Simulation summary

Q: What does the Bethe-Salpeter equation (on r2SCAN's bands) give for Sr2CdCl4F2 in P-4m2?
A: The Eb^BSE (lowest singlet exciton) is 0.771 eV, the E(first bright exciton) − E(S1) is 0.000 meV, the total oscillator strength of the lowest bright exciton is 1.72 per nm³, the oscillator strength of the first bright exciton along its strongest polarization direction is 2.6 per nm³ and the E(S1) − E(T1) is 144.6 meV.